{"formula": "Ni₂Si₃", "sg": "P-3m1", "case": "on the lattice of Pt2Si3", "xc": "LDA (VWN)", "DOS near E_F (about ±0.2 eV) [states/eV per atom]": 0.585}